Formula  Symmetry  Functional  Calculated band-gap energy [eV]
Zn5TeSe4  I-4  HSE06 hybrid DFT  2.32
ordered GeTe₀.₁₂₅Se₀.₈₇₅  #2  HSE06 hybrid DFT  1.30